First-principles data

## Hg$_5$Te$_4$S (#82)
r2SCAN+rVV10 results
G: 13 GPa
E-modulus: 36 GPa